Computed values

- monoclinic HfO2, nitrogen–tantalum complex (N_O–Ta_Hf), at the O site with 3 Hf neighbors (average distance 2.08 Å), spin moment 1 μB in the +3 charge state and 0 μB in the +2 charge state, with the +3 charge state in a metastable structure: DD-r2SCAN (remark: one charge is never the lowest (negative U); the pair isn't bound at some charges; such values missed their lab check) relaxation energy in charge state +3, from the equilibrium geometry of charge state +2 1.36 eV, S_HR in charge state +3, from the geometry of charge state +2 34, accepting-mode phonon energy ħΩ for charge state +3, along the +3/+2 configuration coordinate 35 meV, relaxation energy in charge state +2, from the equilibrium geometry of charge state +3 1.39 eV, S_HR in charge state +2, from the geometry of charge state +3 34, accepting-mode phonon energy ħΩ for charge state +2, along the +3/+2 configuration coordinate 36 meV
- wurtzite GaN, manganese–sulfur complex (Mn_Ga–S_N), μ_tot(q = +1) = 4 μB, μ_tot(q = 0) = 5 μB, q = +1 in a metastable atomic configuration: HISS (remark: such values missed their lab check) relaxation energy in charge state +1, from the equilibrium geometry of charge state 0 0.72 eV, S_HR in charge state +1, from the geometry of charge state 0 14, accepting-mode phonon energy ħΩ for charge state +1, along the +1/0 configuration coordinate 48 meV, relaxation energy in charge state 0, from the equilibrium geometry of charge state +1 0.83 eV, S_HR in charge state 0, from the geometry of charge state +1 16, accepting-mode phonon energy ħΩ for charge state 0, along the +1/0 configuration coordinate 48 meV
- hexagonal La2O3 (P-3m1), nickel atom occupying a lanthanum lattice site (Ni_La), total magnetic moment 3 μB for q = 0 and 2 μB for q = -1: HISS (remark: such values missed their lab check) relaxation energy in charge state 0, from the equilibrium geometry of charge state -1 1.45 eV, S_HR in charge state 0, from the geometry of charge state -1 30, accepting-mode phonon energy ħΩ for charge state 0, along the 0/-1 configuration coordinate 45 meV, relaxation energy in charge state -1, from the equilibrium geometry of charge state 0 1.48 eV, S_HR in charge state -1, from the geometry of charge state 0 34, accepting-mode phonon energy ħΩ for charge state -1, along the 0/-1 configuration coordinate 40 meV
- β-Ga2O3, nitrogen–vacancy complex (N_O–Va_Ga), with the Ga site 4-coordinated by O (⟨d⟩ = 1.84 Å) and the O site 3-coordinated by Ga (⟨d⟩ = 1.87 Å), net spin moment 2 μ_B at q = 0, 1 μ_B at q = -1: DFT-r2SCAN (remark: one charge is never the lowest (negative U); such values missed their lab check) relaxation energy in charge state 0, from the equilibrium geometry of charge state -1 1.36 eV, S_HR in charge state 0, from the geometry of charge state -1 49, accepting-mode phonon energy ħΩ for charge state 0, along the 0/-1 configuration coordinate 23 meV, relaxation energy in charge state -1, from the equilibrium geometry of charge state 0 1.51 eV, S_HR in charge state -1, from the geometry of charge state 0 48, accepting-mode phonon energy ħΩ for charge state -1, along the 0/-1 configuration coordinate 27 meV
- β-N4Si3 (P63/m), hafnium–magnesium complex (Hf_Si–Mg_Si), μ_tot(q = +1) = 1 μB, μ_tot(q = 0) = 0 μB, q = 0 in a metastable atomic configuration: HISS (remark: from an extrapolated curve; such values missed their lab check) relaxation energy in charge state +1, from the equilibrium geometry of charge state 0 0.92 eV, S_HR in charge state +1, from the geometry of charge state 0 13
- α-quartz O2Si (P3221), fluorine–vacancy complex (F_O–Va_O), μ_tot(q = +3) = 0 μB, μ_tot(q = +2) = 1 μB, q = +2 in a metastable atomic configuration: DFT-r2SCAN (remark: one charge is never the lowest (negative U); the pair isn't bound at some charges; an unsure charge correction; from an extrapolated curve; such values missed their lab check) relaxation energy in charge state +2, from the equilibrium geometry of charge state +3 3.64 eV
- 4H-CSi, complex formed by a chlorine atom occupying a carbon lattice site and a vanadium atom occupying a silicon lattice site, in the hh configuration (C on h, Si on h), M = 2 μB (q = 0) and 3 μB (q = -1), metastable structure at q = 0: DD-r2SCAN (remark: the spin is unsure; depends on the cell's size; such values missed their lab check) relaxation energy in charge state 0, from the equilibrium geometry of charge state -1 0.54 eV, S_HR in charge state 0, from the geometry of charge state -1 8.6, accepting-mode phonon energy ħΩ for charge state 0, along the 0/-1 configuration coordinate 57 meV, relaxation energy in charge state -1, from the equilibrium geometry of charge state 0 0.38 eV, S_HR in charge state -1, from the geometry of charge state 0 5.9, accepting-mode phonon energy ħΩ for charge state -1, along the 0/-1 configuration coordinate 57 meV
- rutile SnO2 (P42/mnm), Cu on Sn's site, net spin 3 μB at charge 0 and 2 μB at charge -1: DFT-HSE06 (remark: the spin is unsure; from an extrapolated curve; such values missed their lab check) relaxation energy in charge state 0, from the equilibrium geometry of charge state -1 0.89 eV, S_HR in charge state 0, from the geometry of charge state -1 25